First-principles data

Q: What does PBEsol give for a neutral Li interstitial in CuAu-ordered InAlAs2 [P-4m2] (32-atom cell, from the pure elements) (remark: doubtful: it includes the strain energy of another functional's geometry)?
A: The formation energy E_f is 0.21 eV.